## a-InGaZnO₄, In atom (bonded to 5 O and 1 H; to 6 O without the defect; 2.06 Å from the defect) (the lower in shift of 2 such) at an O vacancy holding two H (charge 0; as two H on metals; the missing O was bonded to 3 In and 1 Ga; nearest metals Ga at 1.7 Å, In at 2.1 Å, In at 2.3 Å, In at 2.6 Å and Zn at 3.4 Å)
r²SCAN results
remark: not checked against measurements; a learned potential made the glass; with the core hole its sign may differ
initial-state In 1s binding energy relative to the average for indium in the defect-free film: 0.18 eV
In 1s binding energy shift without final-state effects, relative to the same atom in the absence of the defect: 0.41 eV